DFT results

bare W(110), tetrakis(tert-butoxo)hafnium adsorbed on a full inhibitor layer of butylphosphonic acid (bound by BuPO3H2 → PC4H10O3* + ½ H2; 5.4 per nm²), 1.48 nm² cell | optB88-vdW//r²SCAN+rVV10 (remark: not checked against measurements) | adsorption energy for molecular (undissociated) adsorption, negative if favourable -1.21 eV